r²SCAN gives Sn at the Σ9 (221)[1-10] symmetric tilt grain boundary in fcc Rh (substituting for Rh, 1.15 solute atoms per nm²) a shortest Sn-Rh distance of 2.67 Å, a Bader charge of the Sn solute of 0.84 e and an expansion normal to the boundary, relative to the clean one of 0.05 Å.